Computed values

formula	symmetry	functional	computed band gap energy Eg from DD-RSH-CAM [eV]
NaSbF6	Fm-3m	DD-RSH-CAM	13.72
Ba3 O6 Se1	No. 12	DD-RSH-CAM	6.28